Calculated properties

We ran SevenNet-0+D3(BJ) (machine-learned potential) on K3NaSe2O8 [P-3m1] (on the lattice of K3NaS2O8) and found that its shear modulus (Hill average) is 24.81 GPa, its Young's modulus (Hill average) is 64.37 GPa, its elastic constant C11 is 86.13 GPa, its elastic constant C12 is 36.77 GPa, its elastic constant C13 is 27.23 GPa and its elastic constant C33 is 124.3 GPa. We ran PBEsol on Pd3P [I-4] (remark: doubtful: it includes the strain energy of another functional's geometry) and found that its formation energy is -0.49 eV/atom.